Within r2SCAN meta-GGA, BiRhO₃ in C2/m is found to have an n-type DOS effective mass of 1.7 mₑ, an effective DOS Nc (T = 300 K) of 5.4e+19 cm⁻³, an energy separation between the two lowest conduction bands of 0.06 eV, a hole effective mass mh* of 1.2 mₑ, a valence-band density-of-states effective mass of 3.8 mₑ and a NV (300 K) of 1.9e+20 cm⁻³.
Na₂SrGeS₄ in R3c was studied in r2SCAN meta-GGA, where its n-type DOS effective mass equals 1.2 mₑ, its effective DOS Nc (T = 300 K) equals 3.5e+19 cm⁻³, its energy separation between the two lowest conduction bands equals 0.07 eV, its hole effective mass mh* equals 4.3 mₑ, its valence-band density-of-states effective mass equals 3.5 mₑ and its NV (300 K) equals 1.6e+20 cm⁻³.